Simulation summary

| compound | symmetry | system | theory | result | expt. |
|---|---|---|---|---|---|
| GaAlP2 | P-4m2 | - | PBE | lattice parameter along the a axis 3.896 Å; cell parameter along the c axis 5.499 Å; density ρ 3.156 g/cm³; avg. NN distance rNN 2.382 Å; mean nearest-neighbour (NN) distance of gallium for a coordination number of 4 2.388 Å | - |
| In2 S1 Se1 | - | freestanding sheet, two monolayers stacked with a 180° twist, sulfur above selenium | PBE+D3(BJ) | lattice parameter along the a axis 3.940 Å; avg. NN distance rNN 2.596 Å; thickness t measured between outermost atomic centres 14.22 Å; center-to-center interlayer distance 8.932 Å | - |
| Ge1 Sb2 Te4 | - | freestanding sheet, bilayer, parallel stacking, Te above subsurface Te | rev-vdW-DF2 | lattice parameter along the a axis 4.256 Å; avg. NN distance rNN 2.986 Å; thickness t measured between outermost atomic centres 24.97 Å; center-to-center interlayer distance 13.90 Å | - |
| B1 Co1 | Cmcm, no. 63 | - | PBE | lattice parameter along the a axis 2.861 Å; cell length b 7.191 Å; cell parameter along the c axis 3.036 Å; density ρ 7.419 g/cm³; avg. NN distance rNN 1.959 Å; mean nearest-neighbour (NN) distance of cobalt for a coordination number of 7 2.115 Å | B1 Co1 (Pnma): density 7.25 g/cm³ (291 K) |